1. Ti₃SiC₂ (P6₃/mmc, no. 194), Ag diffusing interstitially: RPBE on r²SCAN geometries (remark: not checked against measurements) activation energy for migration within the (001) plane 0.06 eV, dissolution energy of Ag at the rate-limiting saddle point (reference: bulk silver) 2.27 eV
2. Ru-Al compound Ru₂Al₃ (I4/mmm, no. 139), vacancy-mediated Ir diffusion, on the Al sublattice, in a pair with one Al vacancy: optB86b-vdW on r²SCAN geometries (remark: not checked against measurements; an upper bound; activation energies built on it missed their lab check) activation energy for migration within the (001) plane 1.30 eV, upper limit on the migration energy for diffusion in all three dimensions 2.82 eV, energy of the highest solute–vacancy exchange transition state above the lowest-energy solute–vacancy pair 0.62 eV
3. HfC (Fm-3m), Ag migration by the vacancy mechanism, on C's site, paired with a vacancy of C: optB86b-vdW on r²SCAN geometries (remark: not checked against measurements; activation energies built on it missed their lab check) migration energy for three-dimensional diffusion 3.79 eV, energy of the highest solute–vacancy exchange transition state above the lowest-energy solute–vacancy pair 2.32 eV
4. diffusion of the interstitial C along the coherent interface of C54 TiSi2(001) with O-terminated α-quartz SiO2(0001), SiO₂ strained -2.9% and -3.4% to fit a 1:1 ratio of surface cells at 0.1° rotation, in the setting with a shortest and c longest: PBEsol (remark: the same calculation in r2SCAN missed its lab check; an idealized interface) migration activation energy E_a,m parallel to [110] 2.09 eV, in-plane diffusion barrier normal to [110] 2.09 eV, lowest-direction migration energy relative to bulk 1.14 eV, migration barrier in the easiest direction minus the bulk's, plus the segregation energy -0.58 eV
5. titanium aluminum carbide Ti₂AlC (P6₃/mmc, no. 194), vacancy-mediated Be diffusion, on the Al sublattice, in a pair with one Al vacancy: optB86b-vdW on r²SCAN geometries (remark: not checked against measurements; activation energies built on it missed their lab check) activation energy for migration within the (001) plane 0.82 eV, energy of the highest solute–vacancy exchange transition state above the lowest-energy solute–vacancy pair 0.55 eV
6. diffusion of the pair of substitutional Si and a vacancy on Rh sites along the Σ5 (310)[001] symmetric tilt grain boundary in CsCl-type RhAl: r²SCAN (remark: not checked against measurements) migration activation energy E_a,m parallel to [001] 1.67 eV
7. nickel silicide Ni₂Si (Pnma, no. 62), vacancy-mediated Al diffusion, Ni-site species + V_Ni pair, cell setting with b < a < c: PBEsol on r²SCAN geometries (remark: not checked against measurements; activation energies built on it missed their lab check) energy barrier for migration parallel to [100] 1.38 eV, upper limit on the migration energy for diffusion in all three dimensions 1.68 eV, energy of the highest solute–vacancy exchange transition state above the lowest-energy solute–vacancy pair 1.12 eV
8. ruthenium silicide RuSi (Pm-3m, no. 221), vacancy-mediated W diffusion, on the Si sublattice, in a pair with one Si vacancy: optB86b-vdW on r²SCAN geometries (remark: not checked against measurements; an upper bound; activation energies built on it missed their lab check) migration energy for three-dimensional diffusion 3.49 eV, energy of the highest solute–vacancy exchange transition state above the lowest-energy solute–vacancy pair 2.58 eV
9. diffusion of the Cu vacancy along the coincidence interface of Al-terminated θ-CuAl2(001) with Ta-terminated WC-type TaN(0001), matched at 3:15 surface cells, rotated by 15°, TaN strained by 0.1% and -3.7%: r²SCAN (remark: this method missed its lab check; an idealized interface) migration activation energy E_a,m parallel to [010] 1.17 eV, migration activation energy E_a,m parallel to [-100] 1.17 eV, lowest-direction migration energy relative to bulk 0.34 eV, migration barrier in the easiest direction minus the bulk's, plus the segregation energy -0.36 eV
10. Ti₂CN (I4₁/amd, no. 141), vacancy-mediated Ga diffusion, ordered compound, not a random alloy, X_Ti–V_Ti pair (X = migrating atom): r²SCAN (remark: not checked against measurements; activation energies built on it missed their lab check) migration energy for three-dimensional diffusion 4.10 eV, energy of the highest solute–vacancy exchange transition state above the lowest-energy solute–vacancy pair 1.35 eV
11. titanium silicide TiSi (Pnma, no. 62), Cd diffusing interstitially, setting with b shortest and a longest: r²SCAN (remark: not checked against measurements) migration energy for three-dimensional diffusion 2.37 eV, dissolution energy of Cd at the rate-limiting saddle point (reference: bulk cadmium) 8.24 eV, true interstitial energy above the ground-state configuration on a host lattice site 1.00 eV, direct interstitial hopping barrier (no intermediate substitutional configuration) 1.36 eV
12. Mo (Im-3m), Ir migration by the vacancy mechanism, on Mo's site, paired with a vacancy of Mo: RPBE on r²SCAN geometries (remark: not checked against measurements) migration energy for three-dimensional diffusion 1.13 eV, energy of the highest solute–vacancy exchange transition state above the lowest-energy solute–vacancy pair 0.94 eV, E_b(solute–vacancy), with E_b > 0 for attraction 0.54 eV
13. diffusion of the pair of substitutional Ta and a vacancy on Al sites along the Σ5 (310)[001] symmetric tilt grain boundary in L12 Al3Sc: r²SCAN (remark: not checked against measurements) migration activation energy E_a,m parallel to [001] 2.13 eV, migration activation energy E_a,m parallel to [1-30] 3.92 eV, lowest-direction migration energy relative to bulk 0.57 eV, migration barrier in the easiest direction minus the bulk's, plus the segregation energy -1.97 eV
14. Ta2C (P-3m1), Sc migration by the vacancy mechanism, on Ta's site, paired with a vacancy of Ta: PBEsol on r²SCAN geometries (remark: not checked against measurements; activation energies built on it missed their lab check) activation energy for migration within the (001) plane 3.65 eV, upper limit on the migration energy for diffusion in all three dimensions 6.16 eV, energy of the highest solute–vacancy exchange transition state above the lowest-energy solute–vacancy pair 3.34 eV
15. palladium silicide Pd₂Si (P-62m, no. 189), vacancy-mediated Be diffusion, on the Pd sublattice, in a pair with one Pd vacancy: r²SCAN (remark: not checked against measurements; the whole cell distorts, so it may depend on the cell's size; activation energies built on it missed their lab check) activation energy for migration within the (001) plane 0.91 eV, upper limit on the migration energy for diffusion in all three dimensions 1.03 eV, energy of the highest solute–vacancy exchange transition state above the lowest-energy solute–vacancy pair 0.40 eV
16. NiSi (Pnma), Os migration by the vacancy mechanism, on Ni's site, paired with a vacancy of Ni, axes b < a < c: RPBE on r²SCAN geometries (remark: not checked against measurements; activation energies built on it missed their lab check) energy barrier for migration parallel to [100] 2.94 eV, upper limit on the migration energy for diffusion in all three dimensions 2.95 eV, energy of the highest solute–vacancy exchange transition state above the lowest-energy solute–vacancy pair 2.94 eV